Simulation summary

compound	space group	case	theory	calculated direct band gap [eV]
orthorhombic C13H6F3I2N	P212121, No. 19	at 6 GPa	B1WC	2.595